Simulation summary

Formula; System; Theory; Remark; Result
CHCHCHCC* → CCHCHCC* + H* on Ru(10-11); -; rev-vdW-DF2; this method missed its lab check; forward activation barrier from the adsorbed reactant 0.40 eV
Y-doped wurtzite Al0.75Sc0.25N with Y on 12.5% of cation sites; fully relaxed Al30Sc12Y6N48 supercell, one special quasi-random structure; LDA; -; "static relative permittivity εr normal to c at constant strain 10.38; clamped static relative permittivity along the c axis 15.04"
MoSi2 (C11b structure) with Mo replaced by Ag at the (112)[1-10] STGB; 1.22 at/nm² of solute; PBEsol; not checked against measurements; energy of segregation from the same kind of site in bulk MoSi2 to the most stable site (negative if bound) -0.78 eV
F diffusion toward the bulk at the Si-terminated NiSi2(111) surface; 2.0 fluorine atoms nm⁻², surface to subsurface (depth ≤ 2.58 Å), most stable site in each region; RPBE on rescaled rev-vdW-DF2 geometries; "not checked against measurements; a whole plane shifted sideways, so it may depend on the slab's size; a lower route may have been missed"; energy barrier for the entire pathway, neglecting zero-point vibrational energy 4.57 eV
non-crystalline In–Ga–Zn oxide with [In]:[Ga]:[Zn] = 1:3:6; "Zn atom (neighbours O at 1.94, 1.96, 1.97 and 2.13 Å; nearest metal Ga at 2.79 Å; 2.54 Å from the defect) at interstitial H (charge +1; as a hydroxyl; nearest metals Zn at 2.5 Å, Zn at 2.5 Å, Zn at 2.5 Å, In at 2.6 Å and Zn at 3.1 Å)"; HSE06 on r²SCAN geometries; "such values missed their lab check; a learned potential made the glass"; "⁶⁷Zn C_Q 23.4 MHz; asymmetry parameter η of the electric field gradient tensor 0.30"
hexagonal dipalladium silicide; -; PBEsol; not checked against measurements; "product of bulk resistivity and electron mean free path for current along a, with constant mean free path 22.7 ×10⁻¹⁶ Ω m²; c-axis ρ₀λ figure of merit in the constant-mean-free-path approximation 14.3 ×10⁻¹⁶ Ω m²; product of bulk resistivity and electron mean free path, averaged over current directions, with constant mean free path 18.9 ×10⁻¹⁶ Ω m²"
a-InGaZnO4; "Zn atom (bonded to 3 O; to 4 O without the defect; 2.68 Å from the defect) at interstitial H (charge -1; as a hydroxyl; nearest metals Ga at 2.4 Å, Zn at 2.7 Å, In at 2.7 Å, Ga at 2.9 Å and Ga at 3.0 Å)"; r2SCAN; "such values missed their lab check; a learned potential made the glass; metals trap two of the electrons, and in HSE06 such forms are almost never as stable as charge +1; includes a lasting rearrangement of the glass"; "⁶⁷Zn C_Q 51.3 MHz; asymmetry parameter η of the electric field gradient tensor 0.28"
non-crystalline In–Ga–Zn oxide with [In]:[Ga]:[Zn] = 2:1:2; "O atom (bonded to 1 In, 2 Ga and 1 Zn; 3.40 Å from the defect) at an O vacancy holding two H (charge 0; as two H on metals; the missing O was bonded to 2 In, 1 Ga and 1 Zn; nearest metals Zn at 1.9 Å, In at 2.2 Å, Ga at 2.3 Å, In at 2.6 Å and Zn at 3.1 Å)"; LAK on r²SCAN geometries; "such values missed their lab check; a learned potential made the glass; includes a lasting rearrangement of the glass"; nuclear quadrupole coupling constant C_Q of ¹⁷O -3.28 MHz